Formula & Space group & Method & Volume [Å³/atom] \\
\hline
monoclinic Mg$_2$SbN$_3$ & #15 & SG4 & 12.7 \\